{"formula": "CdBeS₂", "sg": "Pna2₁", "case": "point defect P(S)", "xc": "the study of a defect (r2SCAN+rVV10, against HSE06's band edges, with one trapped carrier's self-interaction removed)", "energy of formation of the defect with the Fermi energy at the gap centre, in the growth limit that favours it [eV]": 1.06}